First-principles data

Task: estimate the BLYP result for the Va_Cd^0 defect (site 1 of 2) in rhombohedral YCd2BiO6 (space group R3) (40-atom supercell, referenced to the pure elements) (remark: doubtful: it includes the strain energy of another functional's geometry).
Answer: E_f 4.74 eV

Q: What does r2SCAN+SOC give for the N_i^0 defect in orthorhombic Ca5InSi2 (space group Fmmm) (simulation box of 32 atoms)?
A: The density of states within about 0.4 eV of the Fermi energy is 0.520 states/eV per atom.

Task: estimate the DFT-PBEsol result for a 2D sheet of CrSeBr.
Answer: electron affinity 5.45 eV

Task: estimate the DFT-HSE06 result for the Al_Zn defect in orthorhombic Zn2MnPN4 (space group Fmm2) (1/8 substitution) (remark: doubtful: it includes the strain energy of another functional's geometry).
Answer: substitution energy E_sub -3.02 eV

Task: estimate the OFR2 result for Au substituting for Co in Nb2Fe3Co (space group R-3m) (1 in 4).
Answer: density of states within about 0.4 eV of the Fermi energy 1.313 states/eV per atom, spin polarization near the Fermi level 0.64 %, net spin magnetization integrated over the cell 21.67 μ_B and maximum local spin moment 1.928 μ_B

Task: estimate the DFT-HSE06 result for I substituting for Te (next to 2 Cd and 2 Mg) in MgCd2STe2 (space group Cm) (1 in 12).
Answer: computed largest Eg near the Fermi energy 1.783 eV and computed HOMO-LUMO gap 0.000 eV

Q: What does SCAN give for the Ta_Li^0 defect in tetragonal Na2LiTaS4 (space group P-42m) (simulation box of 32 atoms)?
A: The computed largest Eg near the Fermi energy is 1.878 eV and the computed HOMO-LUMO gap is 1.025 eV.

Q: What does HISS give for the (10-11) surface of NbCu2 (space group P6/mmm) (10.5 Å film)?
A: The density of states within about 0.2 eV of the Fermi energy is 0.314 states/eV per atom.